First-principles data

We ran HSE06 on r2SCAN+rVV10 geometries on a free-standing Hf$_{0.5}$Zr$_{0.5}$O$_2$ slab (parent phase: antipolar orthorhombic Pbca, orientation: (100), cation layers: 6) (indexed using lattice parameters 10.0, 5.2 and 5.1 Å, Hf planes alternating with Zr planes, 2 additional peroxidic O per 27 Å² on each of the two surfaces) (remark: not checked against measurements; the k-mesh can miss a band edge) and found that its ionisation energy (mean of both faces) is 8.82 eV, its electron affinity (mean of both faces) is 4.63 eV and its theoretical band gap (counting any surface states) is 4.18 eV.